| crystal | case | theory | remark | NQCC C_Q for ¹⁷O [MHz] |
|---|---|---|---|---|
| amorphous InGaZnO4 (cooled at 270 K/ps) | O atom (bonded to 2 In and 1 Zn; to 2 In and 2 Zn without the defect; 2.32 Å from the defect) at an O vacancy holding one H (charge -1; as H on metal; the missing O was bonded to 2 In and 1 Ga; nearest metals Zn at 1.7 Å, In at 2.0 Å, In at 2.5 Å, Zn at 3.0 Å and Ga at 3.5 Å) | HSE06 on r2SCAN geometries | such values missed their lab check; a learned potential made the glass; it may ionize in a larger cell; metals trap two of the electrons, and in HSE06 such forms are almost never as stable as charge +1 | 6.66 |